Computed values

ωB97M-V/SMD//B3LYP-D4 gives the reaction in which HF2⁻, accompanied by NH4⁺, splits the Si–N bond of the silicon nitride model fragment Si(OH)3-NHSi(OH)3 in an aqueous medium (3 additional explicit water molecules, 1 M preassociated etchant, associative pathway) (remark: this method missed its lab check; ωB97M-V's Si-N barriers are far below those from measured etch rates) a gas-phase electronic energy component of the Gibbs free energy of activation at 25 °C of -75.5 kJ mol⁻¹, a solvation part of ΔG_act (continuum model, T = 25 °C) of 41.6 kJ mol⁻¹, a zero-point energy contribution to the Gibbs free energy of activation at 25 °C of 19.2 kJ mol⁻¹, a thermal enthalpy contribution to ΔG‡ at 25 °C of -6.9 kJ mol⁻¹ and a -TΔS term in the Gibbs free energy barrier at 25 °C of 70.3 kJ mol⁻¹.